Q: What does PBE give for ordered GeS0.5Se0.5 (#166) (at a pressure of 6 GPa)?
A: The change in volume is -7.882 %.

Task: estimate the PBE result for MgZn2O3 (P3m1) (at 4 GPa).
Answer: change in volume -2.915 %

Q: What does PBEsol give for Cd4Mg3ZnTe8 (I-4m2) (at 0.5 GPa)?
A: The change in volume is -1.184 %.

Q: What does PBEsol give for alpha-trilithium antimonide (at a pressure of 4.5 GPa)?
A: The change in volume is -11.35 %.

Task: estimate the r2SCAN result for Cd1 S6 Zn5 (#156) (at a pressure of 1.5 GPa).
Answer: change in volume -1.898 %

Task: estimate the PBE result for K1 O6 Ta1 Ti2 (#99) (at a pressure of 5 GPa) (remark: not the ground state).
Answer: change in volume -13.81 %

Q: What does PBEsol give for ordered Cd0.5Zn0.5Se (#156) (at a pressure of 6 GPa)?
A: The change in volume is -8.409 %.

Q: What does PBE+D3(BJ) give for AlB2As3 (P-3m1) (at 1 GPa)?
A: The change in volume is -1.488 %.